| crystal | symmetry | method | lowest optical phonon at the zone centre (negative if imaginary) [cm⁻¹] |
|---|---|---|---|
| Zr8Ir5RhPd2 | Cm | PET-OMat-S (machine-learned potential) | 69.10 |